Computed values

With r2SCAN ΔSCF on r2SCAN+rVV10 geometries, we obtain for a surface Mo atom (bonded to 10 Mo, and to F and S of the adsorbate; level with the adsorbate-free surface's top heavy atom; one of 3 alike) beside reacted SF4 (split into S (on Mo) and 4 × F (on Mo)) on pristine Mo(110) (surface coverage 0.89 nm⁻²) (remark: its lab check passed, but had no case like this; other products may be lower) an EB(Mo 3d5/2) (EF = 0, calibrated to one experimental line) of 227.92 eV, a Mo 3d5/2 relative binding energy (substrate line set to zero) of 0.02 eV, a Mo 3d5/2 core-level shift excluding final-state screening, relative to the same line of the substrate of 0.17 eV and a Mo 3d5/2 core-level shift from the substrate line (final-state part only) of -0.15 eV.

With r2SCAN ΔSCF on r2SCAN+rVV10 geometries, we obtain for a Mo atom (in a molecule with no bond to the surface; bonded to 6 C) of intact adsorbed Mo(CO)6 on amorphous HfO2 surface at a coverage of 6.7 OH per nm² (surface coverage 0.84 nm⁻²) (remark: its lab check passed, but had no case like this; one small patch, and a learned potential made the glass; its calibration, in a metal, may not carry over; less sure for a transition metal in a compound) a Mo 3d5/2 binding energy (referenced to the vacuum level of the adsorbate-free surface, calibrated to one measured line) of 234.00 eV.

With HSE06 ΔSCF on r2SCAN+rVV10 geometries, we obtain for a Mo atom (in ClMoO2; bonded to 2 O and Cl, and to Si of the surface) of reacted MoO2Cl2 (split into ClMoO2 (on Si) and Cl (on Si)) on clean Si(100)-p(2×2) with buckled dimers (surface coverage 0.85 nm⁻²) (remark: its lab check passed, but had no case like this; its calibration, in a metal, may not carry over; other products may be lower; less sure, as electrons probably drifted into a level that the hole pulls down; about the mean of a spin-split line; less sure for a transition metal in a compound) a Mo 3d5/2 binding energy (referenced to the vacuum level of the adsorbate-free surface, calibrated to one measured line) of 234.99 eV.

With LAK ΔSCF on r2SCAN geometries, we obtain for a Mo atom (bonded to 1 O at 2.06 Å and 9 Mo at 2.59 to 3.24 Å; 4.3 Å from the defect's centre; in the electrode's outer plane) at N on O's site (1.0 Å outside the electrode's outer plane) in a stack of Mo(110)/amorphous Al2O3/Mo(110) with an excess of 6.2 O atoms nm⁻² (remark: atoms' shifts narrowly missed their lab check; one small model of the interface; the stack has a lower, rebuilt form; includes a wider rearrangement of the stack; atoms move off their sites) a Mo 3d5/2 core-electron binding energy (CEBE) from the Fermi level, with one-line calibration to experiment of 228.02 eV and a Mo 3d core-level shift relative to the mean binding energy inside the defect-free electrode of -0.10 eV.

With r2SCAN ΔSCF on r2SCAN+rVV10 geometries, we obtain for a Mo atom (bonded to 12 C, and to Si of the surface) of intact adsorbed Mo(C6H6)2 on SiO2 (amorphous, dried, strained and exposed Si, free OH: 1.4/nm²) (surface coverage 0.69 nm⁻²) (remark: its lab check passed, but had no case like this; one small patch, and a learned potential made the glass; the surface is metastable, as it has a lower form; its calibration, in a metal, may not carry over; less sure for a transition metal in a compound) a Mo 3d5/2 binding energy (referenced to the vacuum level of the adsorbate-free surface, calibrated to one measured line) of 234.26 eV.

With r2SCAN ΔSCF on r2SCAN+rVV10 geometries, we obtain for a Mo atom (in C12H31MoN4; bonded to 4 N, and to O of the surface) of reacted Mo(NtBu)2(NMe2)2 (turned into C12H31MoN4 (with H from the slab, on O)) on amorphous Al2O3 surface at a coverage of 7.2 OH per nm² (surface coverage 0.45 nm⁻²) (remark: its lab check passed, but had no case like this; one small patch, and a learned potential made the glass; the surface is metastable, as it has a lower form; its calibration, in a metal, may not carry over; other products may be lower; less sure for a transition metal in a compound) a Mo 3d5/2 binding energy (referenced to the vacuum level of the adsorbate-free surface, calibrated to one measured line) of 235.97 eV.

With PBEsol ΔSCF on r2SCAN+rVV10 geometries, we obtain for a Mo atom (in Cl4Mo; bonded to 4 Cl, and to 2 Ag of the surface) of the adsorbed product of the step MoCl5 → MoCl4* + Cl* on pristine Ag(111) (surface coverage 0.87 nm⁻²) (remark: its lab check passed, but had no case like this; may be in another magnetic state; its calibration, in a metal, may not carry over; the product may have lower forms; less sure for a transition metal in a compound) an EB(Mo 3d5/2) (EF = 0, calibrated to one experimental line) of 227.23 eV.

With PBEsol ΔSCF on r2SCAN+rVV10 geometries, we obtain for a Mo atom (bonded to 5 Cl, and to Si and Co of the surface) of intact adsorbed MoCl5 on bare CoSi2(111), ending in a Si-Co-Si trilayer (coverage 0.91 per nm²) (remark: its lab check passed, but had no case like this; its calibration, in a metal, may not carry over; at best metastable, as a reacted form is lower; about the mean of a spin-split line; less sure for a transition metal in a compound) an EB(Mo 3d5/2) (EF = 0, calibrated to one experimental line) of 228.17 eV.